Calculated properties

formula & system & theory & remark & result \\
\hline
non-crystalline 69.3HfO2–30.7Sc2O3 (mol%) & - & r2SCAN+rVV10 & a learned potential made the glass; this method failed its lab check; its conductivities tend to be low & harmonic (Allen-Feldman) thermal conductivity at 100 K 0.410 W/m·K; harmonic (Allen-Feldman) thermal conductivity at 150 K 0.591 W/m·K; harmonic (Allen-Feldman) thermal conductivity at 200 K 0.726 W/m·K; harmonic (Allen-Feldman) thermal conductivity at 250 K 0.823 W/m·K; harmonic (Allen-Feldman) thermal conductivity at 400 K 0.973 W/m·K; harmonic (Allen-Feldman) thermal conductivity at 500 K 1.02 W/m·K \\
non-crystalline 71ZrO2–29Y2O3 (mol%) & - & r2SCAN+rVV10 & a learned potential made the glass & high-frequency relative permittivity (ε_∞) 4.31; static dielectric constant ε_0 19.3 \\
non-crystalline 66.8SiO2–33.2Li2O (mol%) & - & r2SCAN+rVV10 & a learned potential made the glass & harmonic vibrational heat capacity per unit mass at 500 K 1.22 J/(g K); harmonic vibrational heat capacity per unit mass at 600 K 1.29 J/(g K) \\
non-crystalline Si0.91Zr0.09O1.021N0.653 & - & r2SCAN+rVV10 & a learned potential made the glass & mass density ρ_m 2.859 g cm⁻³; Young's modulus 127.654 GPa; average cation coordination number 4.118; avg. bond length 1.726 Å; energy of formation -2.190 eV atom⁻¹ \\
amorphous Si63Al17Ca10Ge10 oxide & - & r2SCAN+rVV10 & a learned potential made the glass & average Z*(Al) 2.68 e; average Z*(Ca) 2.33 e; average Z*(Ge) 3.21 e; average Z*(O) -1.66 e; average Z*(Si) 3.17 e \\
non-crystalline Hf0.59La0.41O1.113N0.455 & - & r2SCAN+rVV10 & a learned potential made the glass; this method failed its lab check; its conductivities tend to be low & harmonic (Allen-Feldman) thermal conductivity at 100 K 0.404 W/m·K; harmonic (Allen-Feldman) thermal conductivity at 150 K 0.530 W/m·K; harmonic (Allen-Feldman) thermal conductivity at 200 K 0.620 W/m·K; harmonic (Allen-Feldman) thermal conductivity at 250 K 0.683 W/m·K; harmonic (Allen-Feldman) thermal conductivity at 400 K 0.779 W/m·K; harmonic (Allen-Feldman) thermal conductivity at 500 K 0.808 W/m·K \\
amorphous InGaZnO4 & F on O's site, mean over sites & DFT (r2SCAN) & the same calculation in HSE06 failed its lab check; a learned potential made the glass; only 2 of 6 sites gave a value & trap level E_t − E_v (+1/-1) 2.32 eV \\
non-crystalline Hf12.5Al25O62.5 & Mg(Al) defect, arithmetic mean over sites & DFT (r2SCAN) & the same calculation in HSE06 failed its lab check; a learned potential made the glass & trap level E_t − E_v (0/-1) 0.30 eV \\
non-crystalline 79Al2O3–11.4Lu2O3–9.5SiO2 (mol%) & - & r2SCAN+rVV10 & a learned potential made the glass & high-frequency relative permittivity (ε_∞) 2.90; static dielectric constant ε_0 8.96 \\
non-crystalline Si0.66Al0.29Sr0.05O1.547N0.172 & - & a learned potential & - & ρ_mass 2.589 g cm⁻³; total atom concentration 73.221 atoms/nm³; average cation coordination number 4.207 \\
non-crystalline 31Al2O3–27.8Ta2O5–41.3SiO2 (mol%) & - & hybrid DFT (HSE06) & a learned potential made the glass & computed E_g including tail states 4.901 eV \\
non-crystalline Si33.33O66.67 & Mg(i) defect, arithmetic mean over sites & hybrid DFT (HSE06) & this method missed its lab check; a learned potential made the glass; HSE06 spreads holes too much in silica & ε_vert(+2→+1) − E_VBM 5.66 eV; vertical defect level below E_c, charge state +2 to +1 1.84 eV; ε_vert(+1→+2) − E_VBM 2.28 eV; vertical defect level below E_c, charge state +1 to +2 5.21 eV; ε_vert(+1→0) − E_VBM 6.37 eV; vertical defect level below E_c, charge state +1 to 0 1.13 eV \\
amorphous Si41C25B23H11 at 2.275 g/cm³ & - & r2SCAN+rVV10 & a learned potential made the glass & minimum thermal conductivity at 300 K (Cahill-Pohl model) 1.5 W/m·K; κ_min (Cahill-Pohl, high-T limit) 2.0 W/m·K; longitudinal elastic wave speed 8.77 km/s; transverse speed of sound 5.37 km/s \\
non-crystalline 34.6Al2O3–22.8Nb2O5–42.5HfO2 (mol%) & - & r2SCAN+rVV10 & a learned potential made the glass & harmonic vibrational heat capacity per unit mass at 500 K 0.535 J/(g K); harmonic vibrational heat capacity per unit mass at 600 K 0.558 J/(g K) \\
amorphous In82Zn12Si6 oxide & - & r2SCAN with HSE06's shift & a learned potential made the glass & n(633 nm) 2.091 \\
non-crystalline Al0.92Hf0.08O0.616N0.616 & - & r2SCAN+rVV10 & a learned potential made the glass & high-frequency relative permittivity (ε_∞) 3.74; static dielectric constant ε_0 10.2 \\